Q: What does r2SCAN+rVV10 give for SnGeTe2 (P21/c)?
A: The volume is 30.3 Å³/atom.